Calculated properties

| crystal | system | theory | remark | zero-point correction to the activation barrier [eV] | zero-point correction to the reaction energy (to the separated products) [eV] |
|---|---|---|---|---|---|
| a-SiO₂ (4.1 OH/nm²) | reaction O-H* + (O)2Ta(NMe2)3* → (O)3Ta(NMe2)2* + HNMe2 (later ligand exchange; following O-H* + Ta(NMe2)5 → O-Ta(NMe2)4* + HNMe2 and then O-H* + O-Ta(NMe2)4* → (O)2Ta(NMe2)3* + HNMe2; the grafted Ta is bonded to two O of the surface), periodic cell with a 1.45 nm² cross section | r2SCAN+rVV10 | one patch of a glass that a learned potential made | -0.09 | 0.04 |